Relaxed structures from a DFT study of interstitial O near the interface of amorphous HfO2 on amorphous In3GaZn2O8

They can include metastable forms and reference structures, such as a clean host or a free molecule. Learned potentials proposed many of the starting structures, and made any amorphous part.

A periodic cell (Ga10Hf40In30O161Zn20), relaxed in r2SCAN:
261
Lattice="11 0 0 0 11 0 0 0 26.6804" pbc="T T T"
O 4.311 5.741 0.334
In 1.71 9.252 0.277
O 5.082 0.002 0.518
Ga 0.837 4.08 0.746
O 3.462 8.261 0.73
O 10.499 5.39 0.889
In 9.626 1.832 0.959
Zn 5.067 1.871 1.082
O 0.376 7.793 1.127
O 7.001 5.289 1.409
Zn 6.894 7.378 1.412
O 7.416 9.654 1.477
O 8.839 7.329 1.576
In 9.606 9.376 1.796
O 0.576 2.613 1.919
O 0.698 10.212 1.921
In 1.87 0.954 2.029
O 1.924 5.053 1.991
In 4.86 9.502 1.964
In 3.646 6.505 2.121
Zn 7.219 0.416 2.278
In 8.875 5.258 2.335
O 3.569 2.157 2.419
Zn 5.917 4.114 2.439
Ga 0.718 6.46 2.401
O 9.231 0.399 2.48
O 6.418 2.269 2.515
O 9.135 3.196 2.762
O 5.381 7.602 2.757
O 3.131 10.406 2.946
Zn 3.024 3.796 3.298
O 2.1 7.339 3.295
O 4.597 5.015 3.463
O 5.787 10.704 3.541
O 10.497 5.913 3.659
In 1.531 9.247 3.715
Zn 4.254 0.86 3.832
O 10.253 9.079 3.891
Zn 7.741 2.436 3.973
In 10.988 3.392 3.984
O 7.88 5.616 4.236
O 0.693 1.272 4.251
In 9.942 0.123 4.513
In 5.767 6.575 4.662
In 9.231 7.368 4.676
O 1.854 3.937 4.795
O 8.004 0.692 4.947
O 7.277 8.093 4.874
In 6.638 9.944 5.324
O 3.496 1.35 5.481
O 9.785 3.655 5.64
O 7.043 3.097 5.683
O 3.832 6.914 5.666
O 1.846 9.299 5.764
Ga 8.078 4.652 5.859
In 1.537 1.171 6.225
In 2.607 5.266 6.218
O 4.741 9.713 6.328
O 6.31 5.514 6.369
O 10.66 0.047 6.513
Ga 3.355 8.469 6.524
O 9.895 7.94 6.554
Ga 4.252 0.417 6.897
Zn 5.491 3.592 6.876
In 7.623 1.43 6.965
Zn 0.314 9.176 6.978
O 7.459 10.355 7.207
O 5.561 1.574 7.415
O 8.818 5.32 7.445
O 3.818 4.239 7.505
O 1.007 5.541 7.463
In 10.573 3.984 7.666
O 2.726 0.307 7.892
O 0.852 2.266 7.917
Ga 9.142 7.058 7.942
O 9.076 2.329 8.083
Zn 6.358 6.068 8.178
O 2.847 8.095 8.261
In 10.313 0.583 8.56
O 6.332 4.084 8.803
O 7.534 7.56 8.751
O 0.496 9.766 8.854
Zn 1.471 6.728 8.966
In 7.024 9.68 9.098
Zn 2.132 1.943 9.35
O 10.415 7.026 9.284
Zn 5.414 1.31 9.425
In 2.638 9.8 9.515
In 4.311 4.466 9.561
O 4.968 10.378 9.596
O 7.284 1.196 9.702
O 9.054 10.03 9.728
In 8.014 3.356 9.754
O 10.043 4.243 9.796
O 5.271 6.435 9.828
O 3.985 2.446 9.883
O 2.646 5.651 10.229
Ga 10.513 8.802 10.252
O 10.431 1.207 10.516
O 2.314 0.458 10.734
O 1.349 8.03 10.696
Ga 9.8 5.909 10.775
In 7.008 7.067 11.006
In 3.753 7.203 11.104
O 1.655 2.964 11.187
O 8.004 5.259 11.165
O 6.652 9.101 11.174
In 8.531 0.559 11.253
O 9.165 7.661 11.332
In 10.605 3.036 11.593
O 3.548 9.163 11.608
Ga 5.154 10.133 11.572
Zn 0.764 0.39 11.84
O 8.492 2.69 11.768
In 3.564 1.925 11.927
O 4.068 4.083 12.083
In 2.036 4.792 12.105
O 10.807 9.696 12.065
O 5.441 0.9 12.227
O 10.874 5.245 12.17
O 5.393 6.781 12.542
In 1.36 8.367 12.778
Zn 8.049 4.213 12.899
In 9.137 8.794 13.104
O 8.086 10.701 13.054
O 10.824 1.512 13.153
O 2.581 6.596 13.181
Ga 4.984 5.118 13.263
O 2.624 1.002 13.569
O 5.224 9.869 13.685
O 6.408 4.134 13.815
O 10.726 7.519 13.864
O 1.232 3.928 13.957
Zn 5.881 8.057 13.993
O 7.732 7.695 14.08
Hf 6.364 0.449 14.222
Zn 3.395 10.378 14.341
O 9.227 4.573 14.395
Hf 10.988 5.604 14.359
Zn 9.79 0.698 14.673
Hf 1.196 2.028 14.687
O 2.261 8.783 14.661
O 4.309 5.317 14.995
O 5.204 1.954 15.096
O 8.08 0.484 15.394
Hf 3.146 7.016 15.35
O 0.489 10.93 15.367
Zn 8.271 6.724 15.601
O 10.454 2.401 15.684
O 4.909 7.997 15.684
Hf 5.817 3.942 15.789
O 1.493 5.926 15.828
O 2.451 2.396 16.238
O 10.007 5.964 16.229
O 5.868 10.795 16.189
O 3.114 10.747 16.289
O 7.491 2.85 16.373
Hf 9.29 3.856 16.397
O 6.886 5.523 16.424
Hf 1.373 9.753 16.686
Hf 4.342 1.233 16.853
O 7.659 7.98 17.064
Hf 5.836 8.964 17.204
Hf 7.788 0.954 17.318
O 4.637 3.42 17.334
O 2.507 7.866 17.269
O 10.796 8.303 17.38
O 0.129 4.132 17.616
Hf 0.633 6.425 17.63
O 9.489 10.738 17.656
Hf 2.022 3.349 17.914
O 8.636 4.694 18.145
O 5.952 1.317 18.323
O 9.224 2.137 18.262
Hf 9.054 8.852 18.349
Hf 7.096 6.044 18.402
O 5.325 7.455 18.462
O 4.502 9.966 18.517
O 7.237 10.073 18.532
O 1.29 10.67 18.492
O 3.371 1.917 18.692
O 2.19 5.245 18.699
O 0.925 2.121 19.091
Hf 10.485 0.621 19.224
O 5.896 4.858 19.297
Hf 5.221 3.029 19.446
Hf 3.625 8.238 19.362
Hf 9.953 3.755 19.45
O 10.7 5.865 19.531
O 8.399 7.24 19.508
O 1.495 7.806 19.718
O 10.014 9.556 20.002
Hf 5.915 10.762 20.043
Hf 2.487 0.722 20.106
O 6.798 2.466 20.53
O 8.425 4.641 20.559
Hf 1.582 5.941 20.608
O 4.506 1.071 20.743
O 9.824 2.029 20.7
O 3.618 6.659 20.665
O 2.715 9.763 20.756
O 0.787 3.895 20.859
O 5.088 9.09 20.904
O 0.602 0.24 21.027
O 4.24 3.713 21.132
Hf 9.317 6.323 21.168
Hf 0.69 9.133 21.204
O 7.338 10.686 21.403
O 10.654 4.372 21.681
O 2.28 1.911 21.779
O 0.121 7.094 21.86
Hf 7.518 3.513 22.005
O 8.061 7.606 22.119
Hf 0.269 2.105 22.166
Hf 4.373 5.494 22.212
O 6.365 5.192 22.398
O 2.234 5.66 22.509
Hf 3.919 9.15 22.595
Hf 4.147 2.161 22.656
Hf 8.198 9.531 22.673
O 1.975 8.598 22.834
O 10.215 9.438 22.81
O 4.211 0.043 23.126
O 8.78 5.297 23.07
O 6.21 2.393 23.261
O 8.962 2.561 23.267
O 4.819 7.369 23.271
O 4.011 4.062 23.625
O 0.587 0.666 23.749
Hf 7.211 6.595 23.793
Hf 1.341 6.896 23.814
O 0.54 3.214 23.873
O 7.227 8.671 24.256
O 8.603 10.913 24.275
Hf 9.791 4.164 24.489
O 3.237 1.838 24.584
Hf 7.537 1.711 24.682
Hf 10.489 10.239 24.718
O 6.136 0.213 24.931
O 10.899 5.915 24.856
O 3.753 9.198 24.859
O 5.732 5.78 25.016
O 2.788 6.311 25.035
O 0.573 8.495 25.246
Hf 4.137 0.116 25.269
Hf 1.211 1.865 25.318
O 8.089 3.526 25.454
O 8.364 6.33 25.476
Hf 3.876 4.304 25.603
Hf 4.469 7.377 25.602
Hf 7.268 9.896 26.08
O 10.852 0.544 26.232
O 10.612 3.11 26.197
O 9.273 9.145 26.22
O 2.192 3.495 26.317
Zn 6.8 4.685 26.279
Hf 10.007 7.102 26.341
O 5.319 3.148 26.357
O 2.397 0.298 26.524
O 7.929 0.978 26.648
O 6.028 8.291 26.563

A periodic cell (Ga10Hf40In30O161Zn20), relaxed in HSE06:
261
Lattice="11 0 0 0 11 0 0 0 26.6804" pbc="T T T"
O 4.38 5.821 0.341
In 1.736 9.264 0.287
O 5.066 0.054 0.551
O 3.499 8.313 0.732
Ga 0.827 4.098 0.771
O 10.516 5.419 0.946
In 9.637 1.85 0.96
Zn 5.073 1.905 1.137
O 0.429 7.799 1.131
O 7.05 5.329 1.423
Zn 6.912 7.414 1.428
O 7.438 9.702 1.477
O 8.866 7.381 1.579
In 9.615 9.424 1.801
O 0.608 2.613 1.931
O 0.698 10.231 1.908
In 1.899 0.962 1.957
O 1.956 5.091 1.968
In 4.858 9.541 1.974
In 3.668 6.555 2.116
Zn 7.221 0.431 2.33
Zn 5.95 4.153 2.429
In 8.904 5.287 2.364
Ga 0.741 6.475 2.419
O 9.241 0.437 2.488
O 3.564 2.168 2.453
O 6.458 2.305 2.524
O 9.178 3.226 2.772
O 5.391 7.648 2.764
O 3.111 10.424 2.931
Zn 3.031 3.843 3.272
O 2.124 7.381 3.279
O 4.617 5.055 3.435
O 5.763 10.723 3.562
O 10.496 5.994 3.67
In 1.52 9.271 3.697
Zn 4.203 0.859 3.864
O 10.245 9.113 3.888
Zn 7.78 2.461 3.98
In 0.009 3.349 4.008
O 7.891 5.632 4.244
O 0.661 1.276 4.31
In 9.928 0.129 4.527
In 5.758 6.586 4.665
In 9.221 7.402 4.668
O 1.849 4.005 4.751
O 7.993 0.684 4.938
O 7.265 8.103 4.869
In 6.614 9.938 5.326
O 3.453 1.312 5.523
O 9.788 3.658 5.632
O 7.055 3.097 5.686
O 3.814 6.902 5.665
O 1.827 9.308 5.743
Ga 8.079 4.656 5.854
In 2.591 5.258 6.224
In 1.513 1.08 6.26
O 4.721 9.698 6.319
O 6.308 5.516 6.35
O 10.626 0.004 6.525
Ga 3.329 8.462 6.504
O 9.883 7.902 6.552
Ga 4.241 0.389 6.923
In 7.606 1.419 6.947
Zn 5.496 3.585 6.871
Zn 0.298 9.144 6.974
O 7.426 10.354 7.2
O 5.552 1.559 7.397
O 8.807 5.284 7.449
O 3.827 4.252 7.49
O 1 5.481 7.477
In 10.56 3.939 7.658
O 2.718 0.252 7.916
O 0.831 2.216 7.912
Ga 9.13 7.017 7.934
O 9.063 2.285 8.062
Zn 6.343 6.035 8.173
O 2.793 8.081 8.226
In 10.275 0.547 8.561
O 7.519 7.529 8.728
O 6.323 4.061 8.801
O 0.455 9.738 8.855
Zn 1.458 6.689 8.969
In 7.018 9.628 9.078
Zn 2.116 1.889 9.347
O 10.387 6.989 9.282
Zn 5.42 1.294 9.412
In 4.297 4.433 9.539
In 2.598 9.741 9.523
O 5.021 10.364 9.563
O 7.285 1.232 9.726
In 8.003 3.326 9.745
O 9.016 10.011 9.723
O 10.01 4.2 9.778
O 5.254 6.391 9.833
O 3.974 2.42 9.872
O 2.647 5.615 10.225
Ga 10.475 8.769 10.238
O 10.402 1.162 10.51
O 2.3 0.406 10.729
O 1.313 8.004 10.677
Ga 9.766 5.865 10.759
In 6.979 7.019 10.992
In 3.755 7.136 11.14
O 1.63 2.916 11.159
O 7.98 5.225 11.164
O 6.65 9.044 11.158
In 8.506 0.542 11.253
O 9.13 7.617 11.312
O 3.572 9.11 11.5
Ga 5.161 10.089 11.533
In 10.592 2.989 11.567
Zn 0.736 0.337 11.824
O 8.499 2.667 11.764
In 3.557 1.875 11.901
O 10.764 9.646 12.048
O 4.044 4.025 12.088
In 2.024 4.73 12.072
O 10.856 5.191 12.132
O 5.421 0.847 12.217
O 5.392 6.72 12.555
In 1.283 8.277 12.741
Zn 8.008 4.155 12.903
O 8.067 10.674 13.046
O 10.8 1.465 13.14
O 2.585 6.544 13.105
In 9.091 8.755 13.066
Ga 4.949 5.062 13.27
O 2.619 0.964 13.532
O 5.201 9.82 13.66
O 6.371 4.085 13.83
O 10.665 7.443 13.813
O 1.214 3.872 13.898
Zn 5.835 8.012 14.013
O 7.702 7.736 14.12
Hf 6.354 0.388 14.21
Hf 10.932 5.521 14.3
Zn 3.365 10.328 14.302
O 9.187 4.505 14.404
O 2.241 8.743 14.535
Hf 1.183 1.978 14.636
Zn 9.78 0.7 14.702
O 4.285 5.278 14.996
O 5.234 1.904 15.109
Hf 3.076 6.985 15.29
O 8.06 0.507 15.401
O 0.479 10.914 15.363
Zn 8.249 6.73 15.602
O 10.485 2.425 15.684
O 1.433 5.864 15.709
O 4.847 7.944 15.713
Hf 5.789 3.903 15.797
O 2.486 2.244 16.171
O 9.974 5.945 16.19
O 5.861 10.72 16.172
O 3.128 10.625 16.28
O 7.476 2.851 16.423
Hf 9.276 3.836 16.44
O 6.904 5.472 16.416
Hf 1.351 9.734 16.699
Hf 4.328 1.147 16.825
O 2.279 7.822 17.085
O 7.624 7.947 17.106
Hf 5.789 8.922 17.22
Hf 7.787 0.961 17.328
O 4.563 3.385 17.324
O 10.703 8.305 17.383
Hf 0.569 6.451 17.51
O 0.218 4.173 17.598
O 9.458 10.73 17.698
Hf 2.076 3.292 17.794
O 9.273 2.146 18.214
O 8.713 4.722 18.202
O 2.507 5.396 18.232
O 5.926 1.298 18.297
Hf 7.116 6.018 18.372
Hf 9.008 8.853 18.399
O 5.334 7.412 18.513
O 7.213 10.065 18.545
O 1.276 10.677 18.491
O 3.351 1.8 18.622
O 4.519 9.919 18.565
O 0.903 2.18 19.098
Hf 10.5 0.619 19.226
O 6.025 4.747 19.291
Hf 5.158 3 19.436
Hf 10.124 3.731 19.433
O 2.671 4.513 19.388
O 10.837 5.903 19.482
O 8.402 7.189 19.517
Hf 3.762 8.218 19.585
O 1.657 7.78 19.846
O 10.042 9.509 20.028
Hf 5.932 10.813 20.045
Hf 2.486 0.734 20.115
O 6.795 2.345 20.454
O 4.487 1.094 20.737
O 9.835 1.997 20.684
O 8.716 4.532 20.715
Hf 1.603 5.839 20.706
O 3.719 6.577 20.761
O 2.75 9.812 20.834
O 0.632 0.247 21.016
O 5.103 9.101 20.973
O 0.427 4.068 21.12
Hf 9.359 6.355 21.164
Hf 0.745 9.127 21.218
O 4.476 3.708 21.268
O 7.347 10.668 21.398
O 2.299 2.017 21.728
Hf 7.452 3.457 21.905
O 0.155 7.029 21.898
Hf 0.303 2.208 22.093
O 8.089 7.634 22.091
Hf 4.46 5.516 22.338
O 6.481 5.237 22.406
O 2.278 5.661 22.586
Hf 4.153 2.186 22.694
Hf 3.917 9.205 22.676
Hf 8.258 9.544 22.659
O 10.269 9.427 22.819
O 1.992 8.602 22.868
O 8.953 5.452 23.087
O 4.226 0.097 23.162
O 6.208 2.371 23.249
O 8.89 2.673 23.224
O 4.834 7.431 23.321
O 0.616 0.714 23.738
O 4.04 4.071 23.704
O 0.426 3.278 23.848
Hf 7.33 6.614 23.809
Hf 1.366 6.907 23.863
O 8.653 10.948 24.237
O 7.348 8.672 24.269
Hf 9.727 4.255 24.548
Hf 7.565 1.725 24.647
O 3.215 1.859 24.608
Hf 10.54 10.282 24.704
O 3.776 9.253 24.882
O 6.161 0.224 24.952
O 5.791 5.836 24.993
O 10.969 5.936 24.951
O 2.837 6.35 25.073
Hf 4.151 0.169 25.309
Hf 1.176 1.936 25.279
O 0.613 8.538 25.263
O 8.047 3.526 25.462
O 8.45 6.246 25.5
Hf 4.532 7.428 25.6
Hf 3.849 4.374 25.661
Hf 7.329 9.933 26.084
O 10.866 0.604 26.21
O 10.593 3.159 26.227
O 9.325 9.182 26.231
O 2.164 3.542 26.308
Zn 6.781 4.709 26.299
Hf 10.049 7.137 26.388
O 2.394 0.315 26.539
O 5.271 3.232 26.454
O 7.98 0.992 26.611
O 6.082 8.336 26.554

A periodic cell (Ga10Hf40In30O161Zn20), relaxed in HSE06:
261
Lattice="11 0 0 0 11 0 0 0 26.6804" pbc="T T T"
O 5.231 3.381 0.074
O 4.19 5.901 0.285
In 1.721 9.272 0.264
O 5.037 0.021 0.574
O 3.504 8.353 0.743
Ga 0.807 4.096 0.759
O 10.476 5.398 0.92
In 9.615 1.852 0.956
O 0.491 7.733 1.075
Zn 4.993 1.828 1.192
O 7.037 5.409 1.391
Zn 6.935 7.495 1.445
O 7.415 9.684 1.454
O 8.899 7.397 1.57
In 9.602 9.429 1.8
O 0.57 2.61 1.911
O 0.677 10.185 1.904
In 1.831 0.945 2.026
O 1.928 5.066 1.978
In 4.803 9.554 2.041
Zn 5.83 4.113 2.111
In 3.641 6.561 2.143
Zn 7.202 0.421 2.318
In 8.87 5.288 2.361
Ga 0.725 6.455 2.412
O 9.224 0.429 2.478
O 3.508 2.138 2.494
O 6.441 2.28 2.493
O 5.376 7.652 2.749
O 9.147 3.228 2.769
O 3.069 10.417 2.987
Zn 3.033 3.843 3.287
O 4.633 5.031 3.338
O 2.097 7.364 3.291
O 5.741 10.727 3.575
O 10.48 5.981 3.658
In 1.481 9.245 3.723
Zn 4.178 0.855 3.905
O 10.229 9.116 3.896
Zn 7.702 2.483 3.96
In 10.988 3.367 4
O 0.656 1.271 4.282
O 7.897 5.639 4.255
In 9.905 0.143 4.527
In 5.772 6.539 4.628
In 9.21 7.399 4.673
O 1.839 3.998 4.757
O 7.25 8.104 4.826
O 7.969 0.687 4.928
In 6.606 9.928 5.335
O 3.443 1.32 5.558
O 9.789 3.662 5.637
O 3.816 6.885 5.641
O 7.048 3.097 5.694
O 1.818 9.28 5.757
Ga 8.078 4.649 5.861
In 2.584 5.253 6.232
In 1.501 1.09 6.261
O 6.304 5.515 6.347
O 4.71 9.696 6.322
O 10.625 0.012 6.515
Ga 3.333 8.441 6.503
O 9.867 7.905 6.553
In 7.599 1.415 6.945
Zn 5.491 3.58 6.884
Ga 4.231 0.379 6.953
Zn 0.287 9.144 6.979
O 7.429 10.348 7.198
O 5.548 1.552 7.404
O 3.824 4.255 7.497
O 8.802 5.283 7.454
O 0.993 5.487 7.477
In 10.557 3.941 7.666
O 2.7 0.245 7.929
O 0.829 2.22 7.914
Ga 9.123 7.016 7.939
O 9.059 2.284 8.056
Zn 6.332 6.036 8.172
O 2.8 8.073 8.227
In 10.271 0.552 8.562
O 7.511 7.53 8.726
O 6.318 4.061 8.803
O 0.446 9.741 8.852
Zn 1.458 6.69 8.972
In 7.015 9.63 9.08
O 10.386 6.991 9.281
Zn 5.42 1.301 9.427
Zn 2.109 1.887 9.359
In 2.587 9.734 9.53
In 4.292 4.433 9.55
O 5.021 10.368 9.557
O 7.286 1.237 9.725
In 8.004 3.329 9.746
O 9.011 10.016 9.721
O 10.008 4.199 9.781
O 5.251 6.389 9.838
O 3.969 2.42 9.88
O 2.642 5.618 10.227
Ga 10.468 8.772 10.238
O 10.401 1.171 10.509
O 2.3 0.402 10.744
O 1.315 8.019 10.672
Ga 9.763 5.866 10.758
In 6.975 7.022 10.995
In 3.753 7.135 11.148
O 1.627 2.92 11.158
O 7.976 5.228 11.16
O 6.646 9.049 11.161
In 8.506 0.549 11.252
O 9.124 7.621 11.309
O 3.576 9.112 11.502
Ga 5.158 10.096 11.531
In 10.592 2.991 11.59
Zn 0.731 0.342 11.827
O 8.497 2.671 11.766
In 3.545 1.882 11.916
O 10.759 9.648 12.043
O 4.041 4.035 12.09
In 2.018 4.733 12.077
O 10.855 5.202 12.128
O 5.414 0.851 12.216
O 5.395 6.727 12.561
In 1.284 8.285 12.74
Zn 8.001 4.162 12.9
O 8.062 10.682 13.041
O 10.81 1.458 13.143
O 2.585 6.55 13.094
In 9.088 8.761 13.064
Ga 4.947 5.07 13.274
O 2.622 1 13.57
O 5.202 9.833 13.675
O 6.365 4.083 13.83
O 10.666 7.457 13.814
O 1.186 3.868 13.894
Zn 5.842 8.021 14.02
O 7.707 7.737 14.119
Hf 6.348 0.399 14.216
Hf 10.933 5.533 14.302
Zn 3.357 10.348 14.309
O 9.181 4.523 14.389
O 2.25 8.754 14.53
Zn 9.774 0.672 14.681
Hf 1.167 1.989 14.683
O 4.292 5.29 15.001
O 5.212 1.918 15.107
Hf 3.083 7.001 15.292
O 8.057 0.463 15.401
O 0.481 10.907 15.379
O 10.416 2.39 15.65
Zn 8.269 6.728 15.595
O 1.448 5.863 15.693
O 4.859 7.962 15.719
Hf 5.787 3.905 15.795
O 2.426 2.345 16.232
O 9.984 5.926 16.193
O 5.851 10.748 16.196
O 3.113 10.659 16.286
O 7.468 2.834 16.412
Hf 9.271 3.836 16.416
O 6.914 5.471 16.397
Hf 1.346 9.715 16.713
Hf 4.318 1.159 16.827
O 2.31 7.82 17.073
O 7.629 7.954 17.098
Hf 5.795 8.936 17.23
Hf 7.797 0.943 17.324
O 4.543 3.413 17.337
O 10.742 8.287 17.402
Hf 0.629 6.392 17.526
O 0.183 4.088 17.571
O 9.484 10.71 17.695
Hf 2.121 3.329 17.915
O 9.264 2.107 18.235
O 8.69 4.695 18.191
O 5.953 1.34 18.329
Hf 7.119 6.018 18.353
Hf 9.039 8.833 18.376
O 2.185 5.315 18.503
O 5.338 7.411 18.512
O 7.226 10.08 18.541
O 1.284 10.648 18.515
O 3.367 1.746 18.6
O 4.542 9.927 18.591
O 0.947 2.156 19.142
Hf 10.513 0.592 19.237
O 6.013 4.766 19.264
Hf 5.148 3.034 19.414
Hf 10.091 3.7 19.409
O 10.787 5.906 19.496
O 8.399 7.186 19.5
Hf 3.813 8.206 19.628
O 1.717 7.739 19.851
O 10.045 9.481 20.04
Hf 5.953 10.844 20.045
Hf 2.501 0.731 20.122
O 3.325 4.057 20.188
Hf 1.698 5.698 20.526
O 6.725 2.484 20.567
O 9.845 1.968 20.686
O 8.72 4.526 20.704
O 4.5 1.145 20.763
O 2.778 9.811 20.843
O 0.65 0.222 21.022
O 0.463 4.019 21.031
O 3.827 6.712 20.958
O 5.153 9.166 20.996
Hf 9.386 6.346 21.109
Hf 0.785 9.085 21.187
O 4.258 3.846 21.268
O 7.399 10.717 21.37
O 2.318 1.97 21.786
O 0.166 7.009 21.891
Hf 7.463 3.563 21.983
Hf 0.316 2.193 22.077
O 8.109 7.628 22.064
O 6.351 5.252 22.423
O 2.228 5.536 22.485
Hf 8.323 9.546 22.591
Hf 4.146 2.129 22.748
Hf 4.348 5.717 22.675
Hf 3.942 9.216 22.666
O 2.032 8.547 22.845
O 10.322 9.42 22.801
O 8.866 5.394 23.061
O 4.226 0.087 23.194
O 8.907 2.667 23.24
O 6.207 2.372 23.27
O 5.035 7.585 23.391
O 0.651 0.703 23.749
O 4.113 3.98 23.732
Hf 1.325 6.836 23.71
O 0.423 3.268 23.831
Hf 7.3 6.659 23.769
O 7.47 8.694 24.239
O 8.684 10.945 24.205
Hf 9.719 4.236 24.537
Hf 7.584 1.698 24.623
O 3.252 1.843 24.67
O 3.046 6.298 24.688
Hf 10.565 10.264 24.688
O 10.986 5.914 24.922
O 3.698 9.247 24.901
O 6.157 0.207 24.967
O 5.742 5.815 24.978
O 0.622 8.503 25.233
Hf 1.169 1.928 25.288
Hf 4.141 0.132 25.355
O 8.026 3.505 25.457
O 8.443 6.24 25.468
Hf 4.518 7.475 25.643
Hf 3.873 4.362 25.676
Hf 7.374 9.918 26.043
O 10.868 0.592 26.204
O 10.577 3.141 26.206
Zn 6.909 4.843 26.243
O 9.362 9.182 26.237
O 2.137 3.594 26.262
Hf 10.075 7.132 26.365
O 6.146 8.296 26.46
O 2.384 0.326 26.576
O 7.994 0.968 26.586
